HSE06 hybrid DFT run on magnesia (Fm-3m), Rh on the Mg site, net magnetization 1 μB (q = +2), 0 μB (q = +1) (remark: such barriers missed their lab check, and real ones can be far lower) finished: ΔE_b for hole capture, q = +1 (classical, from potential energy curves along the configuration coordinate) = 0.03 eV, non-radiative hole-capture barrier by Marcus theory, starting from charge state +1 = 0.03 eV
DD-r²SCAN run on zinc-blende InP (F-43m), interstitial P, net spin 0 μB at charge +1 and 1 μB at charge 0 (remark: a lower electronic state was found; one vibration describes it poorly; from an extrapolated curve; such barriers missed their lab check, and real ones can be far lower) finished: classical e⁻ capture barrier (CCD curve crossing, q_initial = +1) = 0.18 eV, Marcus electron-capture barrier, q = +1 = 0.04 eV
DD-r²SCAN run on diamond cubic elemental silicon, O-N pair (O_i–N_Si), net magnetization 1 μB (q = 0), 0 μB (q = -1) (remark: from an extrapolated curve; such barriers missed their lab check, and real ones can be far lower) finished: ΔE_b for hole capture, q = -1 (classical, from potential energy curves along the configuration coordinate) = 0.41 eV
HSE06 hybrid DFT run on rhombohedral perovskite lanthanum aluminum oxide, N on the O site, net spin moment: 0 μB for charge +3, 1 μB for charge +2, metastable defect configuration for charge +3 (remark: a lower electronic state was found; one charge is never the lowest (negative U); the carrier changes its orbital on the way; one vibration describes it poorly; such barriers missed their lab check, and real ones can be far lower) finished: ΔE_b for hole capture, q = +2 (classical, from potential energy curves along the configuration coordinate) = 0.37 eV
DD-r²SCAN run on InGaZnO4 (P2/m), N on O's site next to Sn on In's site, with its cations ordered, on the In site with 6 O neighbours at a mean 2.19 Å and the O site with 1 Ga + 3 In neighbours at a mean 2.15 Å, net spin 1 μB at charge +3 and 2 μB at charge +2, in a metastable form at charge +2 (remark: it has rearranged away from the named sites; one charge is never the lowest (negative U); the pair isn't bound at some charges; one vibration describes it poorly; from an extrapolated curve; such barriers missed their lab check, and real ones can be far lower) finished: classical e⁻ capture barrier (CCD curve crossing, q_initial = +3) = 0.07 eV, Marcus electron-capture barrier, q = +3 = 0.06 eV, non-radiative hole-capture barrier by Marcus theory, starting from charge state +2 = 0.72 eV
HISS run on hexagonal gallium(III) nitride, F-vacancy pair (F_i–Vac_Ga), net magnetization 1 μB (q = +1), 2 μB (q = 0) (remark: the spin is unsure; may be a broken-symmetry spin state; the same atoms are lower as another defect; such barriers missed their lab check, and real ones can be far lower) finished: ΔE_b for hole capture, q = 0 (classical, from potential energy curves along the configuration coordinate) = 0.26 eV, non-radiative hole-capture barrier by Marcus theory, starting from charge state 0 = 0.24 eV
HISS run on monoclinic zirconium oxide, Sr on the Zr site, net spin moment: 0 μB for charge 0, 1 μB for charge -1, metastable defect configuration for charge -1 (remark: one charge is never the lowest (negative U); the carrier changes its orbital on the way; one vibration describes it poorly; from an extrapolated curve; such barriers missed their lab check, and real ones can be far lower) finished: classical e⁻ capture barrier (CCD curve crossing, q_initial = 0) = 0.09 eV, Marcus electron-capture barrier, q = 0 = 0.00 eV
HSE06 hybrid DFT run on wurtzite AlN (P63mc), Os on Al's site, net spin 3 μB at charge -2 and 2 μB at charge -3 (remark: such barriers missed their lab check, and real ones can be far lower) finished: classical e⁻ capture barrier (CCD curve crossing, q_initial = -2) = 0.10 eV, Marcus electron-capture barrier, q = -2 = 0.09 eV